DFT results

SrMgH₄(010) surface [Cmc2₁], 6.6 Å slab by PBEsol => ionization potential (IP) 5.13 eV
Zr2BiO2 [I4/mmm], (101) surface, 3.5 Å film by LDA => electron work function 3.45 eV
CaNiSi3 [I4mm], (100) surface, 4.0 Å film by HSE06 => electron work function 4.18 eV
NiZnGeO₄ [Cmcm], F_O (3-fold site), F doping level: 12.5% by PBEsol+DMFT (remark: not the ground state) => largest paramagnetic-state d-shell local moment at long times 1.903 μ_B, maximum instantaneous local moment of a d shell 1.930 μ_B
TaCo7 [Fm-3m], Mo substituting for Ta, 1 in 4 by r²SCAN => DOS near EF (about ±0.4 eV) 0.833 states/eV per atom, near-EF spin polarization -56.74 %, highest spin moment of any atom 2.090 μ_B
Zr₂ZnN [P6₃/mmc] by r²SCAN => lattice constant a 3.280 Å, lattice parameter c 13.99 Å
InGaSSe [P2/m] by EV93 => harmonic mean of the directional hole effective masses 0.606 m_0
MgScCuZn [F-43m], Zn_Sc×, 32-site supercell, all Δμ = 0 relative to the elemental phases by SOGGA (remark: doubtful: it includes the strain energy of another functional's geometry) => E_f 1.62 eV